Simulation summary

We ran DFT (r2SCAN) on copper(1 1 1) surface (Fm$\bar{3}$m) and found that its specific surface energy is 1.59 J/m^2. When Cu (Fm-3m) is measured, the mean surface energy is 1.67 J/m². When CsPd$_{3}$Pb$_{2}$(0001) surface (P$\bar{3}$m1) is calculated with r2SCAN+rVV10, the specific surface energy is 0.45 J/m^2. We ran DFT-PBE on the (0001) surface of AcRu2 (P63/mmc) (another cut) and found that its specific surface energy is 1.05 J/m^2. When Yb$_{2}$MgSi$_{2}$(1 1 0) surface (P4/mbm) is calculated with r2SCAN+rVV10, the specific surface energy is 1.38 J/m^2. We ran DFT (r2SCAN) on CaLa$_{2}$PtGe$_{2}$(1 0 0) surface (C2/m) and found that its specific surface energy is 0.62 J/m^2. When the (001) surface of Pd4PbBi2P (Imm2) is calculated with DFT (r2SCAN), the specific surface energy is 0.59 J/m^2. We ran DFT (r2SCAN) on Ba$_{2}$MgGe$_{2}$(1 0 0) surface (P4/mbm) and found that its specific surface energy is 0.50 J/m^2. When LiBeN(0001) surface (R$\bar{3}$m) is calculated with DFT (r2SCAN), the specific surface energy is 0.36 J/m^2.